Computed values

Within HSE06, the Ba–Ta complex (Ba_Hf–Ta_Hf) in monoclinic HfO2 (charge -2, spin 1/2, about C1 symmetry, nucleus: O with 3 Hf at 2.02 to 2.40 Å, 1 O at 2.32 Å and 1 Ta at 2.35 Å, 2.35 Å from the atom with the most spin) is found to have a principal ¹⁷O hyperfine value (smallest in size) of 1.41 MHz, a principal ¹⁷O hyperfine value (middle in size) of 3.85 MHz, a principal ¹⁷O hyperfine value (largest in size) of -6.28 MHz and a core-polarization part of the isotropic ¹⁷O hyperfine coupling of 0.69 MHz.